tetragonal La₃Ge in I4/mmm | PET-OMAD-S (machine-learned potential) | bulk elastic modulus: 47 GPa
trigonal ordered Zn₀.₅Hg₀.₅Se₀.₂₅Te₀.₇₅ in P3m1 | DFT (r2SCAN) (remark: without LO-TO splitting) | ω_max(Γ): 185 1/cm
Zr3Pt in Pm-3n | DFT (r2SCAN) (remark: doubtful: the average over energy may be far from the value at the Fermi level itself, and can even change the other way) | DOS within ~0.2 eV of EF: 1.092 states/eV per atom
orthorhombic Ta₄CN₃ in Cmm2 | revTPSS | DOS within ~0.2 eV of EF: 0.415 states/eV per atom